compound	space group	case	method	relative surface-state contribution to the ballistic conductance (states with over 75% weight within 5 Å of the surface) [%]
TiSi2	Fddd, #70	freestanding 2.98 nm thick membrane with (001) surface orientation, made, with a the shortest axis and c the longest, 14 atomic layers, with 5.1 F atoms/nm² adsorbed in an ordered layer on the top face, 300 K, current along [1-10], by projection on atomic spheres	DFT (r2SCAN)	3